Relaxed structures from a DFT study of H2 adsorbed on Ir(211) precovered with 2.2 acac per nm²

They can include metastable forms and reference structures, such as a clean host or a free molecule. Learned potentials proposed many of the starting structures, and made any amorphous part.

A slab (C20H30Ir120O8), relaxed in rev-vdW-DF2 with the first 60 atoms held:
178
Lattice="13.643 0 0 -2.7286 13.3674 0 0 0 27.5" pbc="T T F"
Ir 6.822 0 6
Ir -0.273 1.337 6
Ir 6.276 2.674 6
Ir -0.819 4.01 6
Ir 5.73 5.347 6
Ir -1.364 6.684 6
Ir 5.184 8.02 6
Ir -1.91 9.357 6
Ir 4.639 10.694 6
Ir -2.456 12.031 6
Ir 2.183 0.446 6.788
Ir 8.732 1.782 6.788
Ir 1.637 3.119 6.788
Ir 8.186 4.456 6.788
Ir 1.091 5.792 6.788
Ir 7.64 7.129 6.788
Ir 0.546 8.466 6.788
Ir 7.094 9.803 6.788
Ir 0 11.139 6.788
Ir 6.549 12.476 6.788
Ir 11.187 0.891 7.575
Ir 4.093 2.228 7.575
Ir 10.642 3.565 7.575
Ir 3.547 4.901 7.575
Ir 10.096 6.238 7.575
Ir 3.002 7.575 7.575
Ir 9.55 8.912 7.575
Ir 2.456 10.248 7.575
Ir 9.004 11.585 7.575
Ir 1.91 12.922 7.575
Ir 0 0 8.363
Ir 6.549 1.337 8.363
Ir -0.546 2.674 8.363
Ir 6.003 4.01 8.363
Ir -1.091 5.347 8.363
Ir 5.457 6.684 8.363
Ir -1.637 8.02 8.363
Ir 4.912 9.357 8.363
Ir -2.183 10.694 8.363
Ir 4.366 12.031 8.363
Ir 9.004 0.446 9.151
Ir 1.91 1.782 9.151
Ir 8.459 3.119 9.151
Ir 1.364 4.456 9.151
Ir 7.913 5.792 9.151
Ir 0.819 7.129 9.151
Ir 7.367 8.466 9.151
Ir 0.273 9.803 9.151
Ir 6.822 11.139 9.151
Ir -0.273 12.476 9.151
Ir 4.366 0.891 9.938
Ir 10.914 2.228 9.938
Ir 3.82 3.565 9.938
Ir 10.369 4.901 9.938
Ir 3.274 6.238 9.938
Ir 9.823 7.575 9.938
Ir 2.729 8.912 9.938
Ir 9.277 10.248 9.938
Ir 2.183 11.585 9.938
Ir 8.732 12.922 9.938
Ir 13.346 1.333 10.716
Ir 6.248 2.67 10.716
Ir 12.788 4.001 10.716
Ir 5.698 5.343 10.715
Ir 12.249 6.685 10.712
Ir 5.155 8.015 10.713
Ir 11.706 9.355 10.716
Ir 4.61 10.692 10.714
Ir 11.155 12.022 10.713
Ir 4.06 13.359 10.721
Ir 8.164 4.447 11.448
Ir 1.052 5.788 11.449
Ir 7.069 9.798 11.449
Ir 2.163 0.44 11.454
Ir 8.708 1.776 11.459
Ir 1.609 3.119 11.458
Ir 7.605 7.126 11.457
Ir 0.522 8.467 11.451
Ir -0.028 11.139 11.457
Ir 6.526 12.467 11.456
Ir 11.198 0.88 12.28
Ir 4.106 2.232 12.279
Ir 10.653 3.559 12.336
Ir 3.55 4.907 12.323
Ir 10.096 6.237 12.265
Ir 3.002 7.575 12.264
Ir 9.55 8.916 12.298
Ir 2.459 10.256 12.298
Ir 9.006 11.56 12.33
Ir 1.919 12.924 12.352
Ir 6.556 1.344 13.094
Ir 13.094 2.68 13.109
Ir 6.006 4.006 13.104
Ir 12.548 5.346 13.117
Ir 5.466 6.676 13.129
Ir -1.624 8.025 13.12
Ir 4.902 9.356 13.104
Ir 11.456 10.697 13.127
Ir -2.717 13.362 13.108
Ir 4.382 12.036 13.152
Ir 8.971 0.434 13.744
Ir 1.875 1.77 13.736
Ir 8.489 3.13 13.777
Ir 1.332 4.48 13.775
Ir 7.869 5.767 13.761
Ir 0.773 7.11 13.758
Ir 7.302 8.477 13.766
Ir 0.209 9.819 13.765
Ir 6.773 11.111 13.777
Ir -0.277 12.479 13.777
Ir 9.736 7.557 14.538
Ir 2.634 8.885 14.537
Ir 10.89 2.23 14.64
Ir 3.718 3.564 14.569
Ir 10.273 4.926 14.578
Ir 3.175 6.242 14.57
Ir 9.204 10.221 14.556
Ir 2.13 11.552 14.562
Ir 8.707 12.892 14.558
Ir 4.277 0.877 14.656
O 5.902 1.537 16.039
O 12.36 1.805 16.061
H 0.846 0.224 16.229
C 12.349 0.487 16.308
H -0.943 7.412 16.287
H 5.587 8.762 16.305
O 3.251 1.316 16.401
O 9.737 1.752 16.439
O 10.742 5.626 16.41
O 3.642 6.946 16.415
C 10.609 6.982 16.395
C 3.498 8.303 16.399
C 3.241 2.652 16.553
C 5.755 2.68 16.558
C 4.498 3.403 16.553
C 9.227 7.508 16.589
C 2.112 8.818 16.59
O 9.167 9.916 16.645
O 2.058 11.23 16.632
C 8.364 13.18 16.684
H 1.112 2.891 16.793
H 11.704 8.808 16.791
H 4.573 10.14 16.813
C 9.918 0.595 16.936
H 6.979 4.372 16.948
H 8.525 6.725 16.907
C 11.828 7.719 16.885
H 1.414 8.03 16.901
C 4.705 9.052 16.898
H 10.869 12.211 16.942
C 10.91 13.306 16.864
H 7.861 2.807 17
H 4.501 4.376 17.055
H 7.882 0.052 17.244
C 8.968 8.8 17.212
C 1.824 10.117 17.19
H 8.449 12.23 17.216
C 2.045 3.19 17.293
C 6.922 3.313 17.251
H 2.081 4.286 17.359
C 8.823 0.069 17.82
H 0.161 0.37 17.868
H 12.014 7.45 17.941
H 12.376 4.34 18.025
H 4.881 8.783 17.956
H 6.32 12.429 18.191
H 2.037 2.766 18.314
H 6.76 3.292 18.343
H 0.087 9.88 18.388
H 7.318 8.539 18.529
C 1.147 10.159 18.527
H -0.849 4.214 18.639
C 8.383 8.825 18.593
H 8.673 0.75 18.672
H 1.187 11.172 18.943
H 8.448 9.833 19.022
H 8.876 8.094 19.249
H 1.584 9.429 19.225

A slab (C20H30Ir120O8), relaxed in rev-vdW-DF2 with the first 60 atoms held:
178
Lattice="13.643 0 0 -2.7286 13.3674 0 0 0 27.5" pbc="T T F"
Ir 6.822 0 6
Ir -0.273 1.337 6
Ir 6.276 2.674 6
Ir -0.819 4.01 6
Ir 5.73 5.347 6
Ir -1.364 6.684 6
Ir 5.184 8.02 6
Ir -1.91 9.357 6
Ir 4.639 10.694 6
Ir -2.456 12.031 6
Ir 2.183 0.446 6.788
Ir 8.732 1.782 6.788
Ir 1.637 3.119 6.788
Ir 8.186 4.456 6.788
Ir 1.091 5.792 6.788
Ir 7.64 7.129 6.788
Ir 0.546 8.466 6.788
Ir 7.094 9.803 6.788
Ir 0 11.139 6.788
Ir 6.549 12.476 6.788
Ir 11.187 0.891 7.575
Ir 4.093 2.228 7.575
Ir 10.642 3.565 7.575
Ir 3.547 4.901 7.575
Ir 10.096 6.238 7.575
Ir 3.002 7.575 7.575
Ir 9.55 8.912 7.575
Ir 2.456 10.248 7.575
Ir 9.004 11.585 7.575
Ir 1.91 12.922 7.575
Ir 0 0 8.363
Ir 6.549 1.337 8.363
Ir -0.546 2.674 8.363
Ir 6.003 4.01 8.363
Ir -1.091 5.347 8.363
Ir 5.457 6.684 8.363
Ir -1.637 8.02 8.363
Ir 4.912 9.357 8.363
Ir -2.183 10.694 8.363
Ir 4.366 12.031 8.363
Ir 9.004 0.446 9.151
Ir 1.91 1.782 9.151
Ir 8.459 3.119 9.151
Ir 1.364 4.456 9.151
Ir 7.913 5.792 9.151
Ir 0.819 7.129 9.151
Ir 7.367 8.466 9.151
Ir 0.273 9.803 9.151
Ir 6.822 11.139 9.151
Ir -0.273 12.476 9.151
Ir 4.366 0.891 9.938
Ir 10.914 2.228 9.938
Ir 3.82 3.565 9.938
Ir 10.369 4.901 9.938
Ir 3.274 6.238 9.938
Ir 9.823 7.575 9.938
Ir 2.729 8.912 9.938
Ir 9.277 10.248 9.938
Ir 2.183 11.585 9.938
Ir 8.732 12.922 9.938
Ir 6.795 0.001 10.714
Ir 13.345 1.334 10.708
Ir 6.245 2.666 10.716
Ir 12.803 4.014 10.71
Ir 5.703 5.346 10.716
Ir 12.247 6.675 10.713
Ir 5.158 8.013 10.724
Ir 11.701 9.358 10.716
Ir 4.614 10.687 10.712
Ir 11.158 12.024 10.718
Ir 8.707 1.774 11.448
Ir 0.509 8.459 11.45
Ir -0.025 11.139 11.446
Ir 6.528 12.466 11.45
Ir 2.157 0.443 11.453
Ir 1.614 3.126 11.479
Ir 8.153 4.452 11.458
Ir 1.062 5.781 11.492
Ir 7.611 7.137 11.486
Ir 7.067 9.793 11.487
Ir 11.189 0.879 12.293
Ir 4.109 2.213 12.322
Ir 10.649 3.563 12.262
Ir 3.546 4.899 12.289
Ir 10.109 6.227 12.321
Ir 3.017 7.582 12.326
Ir 9.545 8.912 12.29
Ir 2.46 10.241 12.266
Ir 9.009 11.598 12.344
Ir 1.919 12.925 12.293
Ir 0.006 0.011 13.11
Ir 6.569 1.338 13.143
Ir -0.532 2.677 13.08
Ir 6.007 4.016 13.127
Ir 12.548 5.355 13.118
Ir 5.471 6.671 13.117
Ir 12.001 8.022 13.112
Ir 4.917 9.358 13.108
Ir -2.167 10.703 13.132
Ir 4.365 12.035 13.112
Ir 8.966 0.427 13.764
Ir 1.904 1.772 13.772
Ir 8.415 3.113 13.753
Ir 1.344 4.44 13.832
Ir 7.928 5.776 13.78
Ir 0.793 7.186 13.77
Ir 7.343 8.46 13.844
Ir 0.225 9.792 13.759
Ir 6.772 11.175 13.772
Ir -0.33 12.486 13.76
Ir 10.863 2.241 14.513
Ir 9.792 7.555 14.549
Ir 2.095 11.564 14.535
Ir 4.311 0.857 14.551
Ir 3.788 3.545 14.55
Ir 10.295 4.858 14.591
Ir 3.192 6.234 14.587
Ir 2.644 8.932 14.573
Ir 9.213 10.24 14.586
Ir 8.705 12.947 14.581
O 0.765 4.481 15.925
O 6.821 8.476 15.941
H 0.567 1.379 16.33
H 5.043 11.482 16.308
O 3.108 9.637 16.424
C 2.956 10.995 16.404
C 12.11 0.869 16.54
C 11.725 2.281 16.455
H 12.57 2.98 16.472
O 3.749 3.952 16.509
O 10.383 4.257 16.519
C 3.742 5.303 16.532
O 9.941 8 16.492
C 9.869 9.351 16.519
H -1.672 9.769 16.518
H -2.489 12.998 16.474
O 4.207 0.551 16.62
C 10.404 2.883 16.551
H 5.87 5.554 16.615
C 2.47 6.046 16.599
C 8.558 10.02 16.594
C 1.57 11.507 16.584
C 1.168 5.394 16.696
O 8.537 13.236 16.67
C -0.071 0.625 16.819
H 8.288 2.624 16.81
C 7.329 9.242 16.792
H 4.008 12.848 16.795
H 0.868 10.72 16.89
C 4.155 11.763 16.895
C 4.975 5.921 17.137
H 4.952 7.015 17.062
C 11.084 10.001 17.129
H 9.266 1.161 17.174
C 9.229 2.255 17.247
H 2.535 6.984 17.164
H 8.576 10.961 17.158
H 10.966 11.089 17.195
C 1.281 12.807 17.189
H -0.139 6.878 17.428
C 0.207 5.875 17.741
H -0.671 5.221 17.796
H 0.084 0.702 17.912
H 8.587 6.058 17.921
H 5.591 9.049 18.041
H 4.338 11.516 17.956
C 6.646 9.338 18.125
H 11.237 9.587 18.142
H 5.046 5.618 18.198
H 9.25 2.551 18.312
H 8.047 5.945 18.433
H 6.737 10.353 18.535
H -0.348 12.4 18.501
C 0.664 12.838 18.556
H 0.691 5.984 18.722
H 7.157 8.651 18.822
H 3.317 0.503 18.918
H 1.24 12.221 19.262

A slab (C20H30Ir120O8), relaxed in rev-vdW-DF2 with the first 60 atoms held:
178
Lattice="13.643 0 0 -2.7286 13.3674 0 0 0 27.5" pbc="T T F"
Ir 6.822 0 6
Ir -0.273 1.337 6
Ir 6.276 2.674 6
Ir -0.819 4.01 6
Ir 5.73 5.347 6
Ir -1.364 6.684 6
Ir 5.184 8.02 6
Ir -1.91 9.357 6
Ir 4.639 10.694 6
Ir -2.456 12.031 6
Ir 2.183 0.446 6.788
Ir 8.732 1.782 6.788
Ir 1.637 3.119 6.788
Ir 8.186 4.456 6.788
Ir 1.091 5.792 6.788
Ir 7.64 7.129 6.788
Ir 0.546 8.466 6.788
Ir 7.094 9.803 6.788
Ir 0 11.139 6.788
Ir 6.549 12.476 6.788
Ir 11.187 0.891 7.575
Ir 4.093 2.228 7.575
Ir 10.642 3.565 7.575
Ir 3.547 4.901 7.575
Ir 10.096 6.238 7.575
Ir 3.002 7.575 7.575
Ir 9.55 8.912 7.575
Ir 2.456 10.248 7.575
Ir 9.004 11.585 7.575
Ir 1.91 12.922 7.575
Ir 0 0 8.363
Ir 6.549 1.337 8.363
Ir -0.546 2.674 8.363
Ir 6.003 4.01 8.363
Ir -1.091 5.347 8.363
Ir 5.457 6.684 8.363
Ir -1.637 8.02 8.363
Ir 4.912 9.357 8.363
Ir -2.183 10.694 8.363
Ir 4.366 12.031 8.363
Ir 9.004 0.446 9.151
Ir 1.91 1.782 9.151
Ir 8.459 3.119 9.151
Ir 1.364 4.456 9.151
Ir 7.913 5.792 9.151
Ir 0.819 7.129 9.151
Ir 7.367 8.466 9.151
Ir 0.273 9.803 9.151
Ir 6.822 11.139 9.151
Ir -0.273 12.476 9.151
Ir 4.366 0.891 9.938
Ir 10.914 2.228 9.938
Ir 3.82 3.565 9.938
Ir 10.369 4.901 9.938
Ir 3.274 6.238 9.938
Ir 9.823 7.575 9.938
Ir 2.729 8.912 9.938
Ir 9.277 10.248 9.938
Ir 2.183 11.585 9.938
Ir 8.732 12.922 9.938
Ir 13.348 1.337 10.717
Ir 6.246 2.67 10.719
Ir 12.79 4.002 10.718
Ir 5.704 5.34 10.72
Ir 12.251 6.683 10.712
Ir 5.156 8.015 10.713
Ir 11.7 9.355 10.713
Ir 4.611 10.694 10.715
Ir 11.161 12.03 10.71
Ir 4.06 13.357 10.714
Ir 1.061 5.784 11.446
Ir 0.519 8.466 11.447
Ir 7.07 9.797 11.449
Ir 2.157 0.452 11.483
Ir 8.696 1.78 11.46
Ir 1.603 3.107 11.491
Ir 8.172 4.454 11.454
Ir 7.613 7.13 11.459
Ir -0.027 11.139 11.455
Ir 6.518 12.468 11.456
Ir 11.187 0.888 12.265
Ir 4.093 2.221 12.284
Ir 10.645 3.565 12.343
Ir 3.564 4.903 12.324
Ir 10.098 6.244 12.282
Ir 3.008 7.566 12.263
Ir 9.545 8.929 12.335
Ir 2.466 10.246 12.295
Ir 9.003 11.581 12.281
Ir 1.922 12.905 12.322
Ir 6.542 1.33 13.107
Ir 13.088 2.682 13.13
Ir 6.033 4.002 13.131
Ir 12.53 5.343 13.102
Ir 5.477 6.677 13.126
Ir -1.629 8.03 13.108
Ir 4.913 9.354 13.105
Ir -2.178 10.706 13.12
Ir 4.387 12.03 13.147
Ir -2.722 13.364 13.088
Ir 7.878 5.789 13.748
Ir 8.952 0.447 13.76
Ir 1.882 1.772 13.836
Ir 8.474 3.116 13.777
Ir 1.33 4.508 13.768
Ir 0.769 7.116 13.75
Ir 7.324 8.478 13.782
Ir 0.214 9.812 13.761
Ir 6.788 11.119 13.767
Ir -0.276 12.468 13.781
Ir 2.647 8.887 14.538
Ir 8.688 12.917 14.533
Ir 4.328 0.869 14.553
Ir 10.847 2.174 14.59
Ir 3.743 3.559 14.579
Ir 10.336 4.88 14.641
Ir 3.181 6.254 14.562
Ir 9.797 7.587 14.569
Ir 9.186 10.249 14.564
Ir 2.131 11.548 14.553
O 1.378 1.768 15.944
O 11.535 5.816 16.056
H -0.756 8.083 16.162
C 11.022 7.037 16.283
H 5.631 8.717 16.276
H 13.197 0.533 16.374
O 3.651 6.93 16.418
C 3.532 8.291 16.399
C 9.727 13.093 16.36
C 11.059 0.208 16.537
O 4.486 1.364 16.486
O 10.911 1.565 16.517
C 4.393 2.716 16.491
H 6.497 3.144 16.545
O 9.104 4.853 16.461
C 3.062 3.365 16.584
C 2.162 8.836 16.593
O 9.779 10.683 16.557
O 2.077 11.248 16.629
C 9.604 7.172 16.683
C 1.857 2.565 16.79
C -1.633 8.037 16.825
H 4.644 10.111 16.788
C 10.25 11.832 16.849
H 1.451 8.065 16.915
C 4.759 9.022 16.876
H 11.553 9.031 16.889
H 5.453 4.509 17.049
C 8.886 5.969 17.017
H -1.288 11.95 16.963
H 6.299 13.086 17.001
C 5.582 3.419 17.092
H 0.204 5.601 17.104
H 3.076 4.296 17.164
H 9.339 8.069 17.249
C 1.916 10.139 17.212
H 7.457 11.764 17.331
C 7.308 12.851 17.371
H 0.841 5.75 17.482
H 6.916 6.444 17.63
C -2.14 11.872 17.67
H -1.306 7.709 17.829
H 4.951 8.756 17.932
H 0.076 2.471 17.991
C 1.155 2.635 18.116
H 5.7 3.1 18.144
C 7.83 6.017 18.081
H -2.023 10.95 18.252
H -2.106 12.753 18.325
H 7.603 5.008 18.442
H 7.38 13.196 18.418
H 1.339 3.592 18.619
H 0.396 9.708 18.644
C 1.396 10.173 18.619
H 1.563 1.833 18.758
H 8.127 6.671 18.911
H 1.326 11.207 18.979
H 2.039 9.578 19.287

A slab (C20H30Ir120O8), relaxed in rev-vdW-DF2 with the first 60 atoms held:
178
Lattice="13.643 0 0 -2.7286 13.3674 0 0 0 27.5" pbc="T T F"
Ir 6.822 0 6
Ir -0.273 1.337 6
Ir 6.276 2.674 6
Ir -0.819 4.01 6
Ir 5.73 5.347 6
Ir -1.364 6.684 6
Ir 5.184 8.02 6
Ir -1.91 9.357 6
Ir 4.639 10.694 6
Ir -2.456 12.031 6
Ir 2.183 0.446 6.788
Ir 8.732 1.782 6.788
Ir 1.637 3.119 6.788
Ir 8.186 4.456 6.788
Ir 1.091 5.792 6.788
Ir 7.64 7.129 6.788
Ir 0.546 8.466 6.788
Ir 7.094 9.803 6.788
Ir 0 11.139 6.788
Ir 6.549 12.476 6.788
Ir 11.187 0.891 7.575
Ir 4.093 2.228 7.575
Ir 10.642 3.565 7.575
Ir 3.547 4.901 7.575
Ir 10.096 6.238 7.575
Ir 3.002 7.575 7.575
Ir 9.55 8.912 7.575
Ir 2.456 10.248 7.575
Ir 9.004 11.585 7.575
Ir 1.91 12.922 7.575
Ir 0 0 8.363
Ir 6.549 1.337 8.363
Ir -0.546 2.674 8.363
Ir 6.003 4.01 8.363
Ir -1.091 5.347 8.363
Ir 5.457 6.684 8.363
Ir -1.637 8.02 8.363
Ir 4.912 9.357 8.363
Ir -2.183 10.694 8.363
Ir 4.366 12.031 8.363
Ir 9.004 0.446 9.151
Ir 1.91 1.782 9.151
Ir 8.459 3.119 9.151
Ir 1.364 4.456 9.151
Ir 7.913 5.792 9.151
Ir 0.819 7.129 9.151
Ir 7.367 8.466 9.151
Ir 0.273 9.803 9.151
Ir 6.822 11.139 9.151
Ir -0.273 12.476 9.151
Ir 4.366 0.891 9.938
Ir 10.914 2.228 9.938
Ir 3.82 3.565 9.938
Ir 10.369 4.901 9.938
Ir 3.274 6.238 9.938
Ir 9.823 7.575 9.938
Ir 2.729 8.912 9.938
Ir 9.277 10.248 9.938
Ir 2.183 11.585 9.938
Ir 8.732 12.922 9.938
Ir 6.796 0.002 10.713
Ir 13.338 1.331 10.717
Ir 6.253 2.676 10.722
Ir 12.798 4.011 10.715
Ir 5.699 5.335 10.714
Ir 12.253 6.679 10.721
Ir 5.153 8.021 10.716
Ir 11.708 9.351 10.712
Ir 4.609 10.689 10.717
Ir 11.16 12.034 10.713
Ir 7.603 7.123 11.447
Ir 7.071 9.803 11.447
Ir -0.023 11.134 11.441
Ir 2.154 0.446 11.451
Ir 8.706 1.791 11.485
Ir 1.605 3.116 11.461
Ir 8.163 4.447 11.484
Ir 1.063 5.798 11.488
Ir 0.517 8.455 11.484
Ir 6.515 12.476 11.457
Ir 11.195 0.878 12.322
Ir 4.104 2.223 12.3
Ir 10.643 3.562 12.289
Ir 3.562 4.882 12.326
Ir 10.112 6.244 12.32
Ir 3.001 7.566 12.284
Ir 9.554 8.905 12.264
Ir 2.468 10.25 12.319
Ir 9.011 11.591 12.292
Ir 1.915 12.915 12.267
Ir 0.013 0.004 13.143
Ir 6.556 1.333 13.111
Ir -0.547 2.681 13.123
Ir 6.021 4.02 13.119
Ir -1.078 5.342 13.114
Ir 5.456 6.68 13.114
Ir -1.63 8.028 13.109
Ir 4.929 9.362 13.127
Ir 11.457 10.698 13.107
Ir 4.361 12.037 13.12
Ir 8.996 0.435 13.781
Ir 1.856 1.791 13.767
Ir 8.443 3.114 13.838
Ir 1.366 4.448 13.784
Ir 7.894 5.851 13.766
Ir 0.798 7.121 13.843
Ir 7.321 8.455 13.757
Ir 0.239 9.851 13.763
Ir 6.761 11.15 13.762
Ir -0.323 12.462 13.752
Ir 9.187 10.228 14.533
Ir 8.678 12.89 14.55
Ir 4.283 0.863 14.554
Ir 10.877 2.208 14.552
Ir 3.775 3.526 14.558
Ir 10.312 4.911 14.578
Ir 3.239 6.215 14.557
Ir 9.744 7.598 14.571
Ir 2.664 8.91 14.571
Ir 2.077 11.592 14.559
O 7.879 3.269 15.935
O 0.3 7.154 15.95
H -1.52 10.156 16.313
H 7.181 0.429 16.395
O 10.196 8.305 16.426
C 10.038 9.662 16.403
C 5.055 0.162 16.46
O 10.855 2.619 16.512
C 10.891 3.969 16.522
O 3.468 6.748 16.479
C 3.352 8.099 16.481
H 5.445 8.548 16.487
O 2.352 12.164 16.476
C 3.733 0.818 16.587
H 0.339 1.138 16.623
O 3.773 3.231 16.638
H -0.615 4.154 16.551
C 9.652 4.758 16.611
C 2.016 8.731 16.581
C 8.648 10.166 16.582
O 8.573 12.579 16.619
C 8.317 4.18 16.688
C 0.804 7.935 16.792
H 11.079 11.518 16.801
H 2.931 0.117 16.86
H 6.288 1.886 16.883
H 7.95 9.374 16.884
C 11.232 10.434 16.899
C 6.316 0.794 16.971
H 12.17 5.647 17.008
H 4.411 9.909 17.023
C 12.158 4.554 17.093
C 4.545 8.818 17.063
H 2.024 9.669 17.149
C 3.592 2.133 17.231
H 9.761 5.697 17.166
C 8.336 11.464 17.171
H 0.042 1.136 17.317
H 7.056 5.758 17.301
C 7.356 4.763 17.683
H 6.449 4.151 17.757
H 6.46 0.507 18.03
H -0.937 7.748 18.038
H 11.413 10.184 17.961
C 0.12 8.028 18.126
H 4.688 8.497 18.111
H 12.243 4.257 18.155
H 6.559 11.248 18.314
H 0.217 9.038 18.546
C 7.621 11.502 18.489
C 3.176 2.186 18.67
H 7.822 4.911 18.667
H 2.137 1.825 18.752
H 0.622 7.331 18.819
H 7.666 12.511 18.917
H 3.228 3.214 19.047
H 8.022 10.758 19.192
H 3.798 1.516 19.282
